Task: estimate the DFT-r2SCAN result for Ti$_2$PdSb$_3$ (space group P$\bar{4}$m2, tetragonal) (remark: without LO-TO splitting).
Answer: highest phonon wavenumber at q = 0 (without LO–TO splitting) 222 cm⁻¹